BaGePtSi₂ (space group I4mm)
functional: DFT (r2SCAN)
elastic constant (C11): 160 GPa
elastic constant (C12): 59.8 GPa
elastic constant (C13): 53.3 GPa
elastic constant (C33): 141 GPa
elastic constant (C44): 58.2 GPa
elastic constant (C66): 51.3 GPa

AuBa₃Zn (space group P2₁/m)
functional: DFT (r2SCAN)
elastic constant (C44): 9.2 GPa
elastic constant (C55): 9.7 GPa
elastic constant (C66): 7.3 GPa
elastic constant (C15): 2.5 GPa
elastic constant (C25): 1.4 GPa
elastic constant (C35): -2.8 GPa

AgIn₂Mg₆ (space group C2/m)
functional: DFT (r2SCAN)
elastic constant (C46): 1.5 GPa

HgP2 (space group Pna21)
functional: DFT (r2SCAN)
elastic constant (C44): 41.8 GPa
elastic constant (C55): 36.9 GPa
elastic constant (C66): 37.7 GPa